Calculated properties

boron substituting for carbon with added hydrogen close to the interface of SiO2 with the (0001) and (000-1) faces of 4H-SiC, 3.8 Å into the 4H-SiC from interface 1, the Si face, (0001), of 4H-SiC against SiO2
functional: TASK
remark: one site in one model; the passivant doesn't stay bonded at the defect; the same calculation in HSE06 missed its lab check
thermodynamic charge-state transition energy (0/-2) measured from the valence band top of 4H-SiC: 2.60 eV